Calculated properties

## Cu (Fm-3m, no. 225), (111) cleavage with H occupying interstitial sites on the fracture plane, H areal density 2.01 nm⁻², i.e. 1 per 9 in-plane primitive cells, uncharged cell, interlayer spacing 2.06 Å at the cut
PBEsol on rescaled r²SCAN geometries results
change in relaxed work of separation per H atom (bulk-to-surface segregation energy, negative if embrittling): -0.67 eV
relative change in relaxed W<sub>sep</sub> vs. the pure crystal: -6.6 %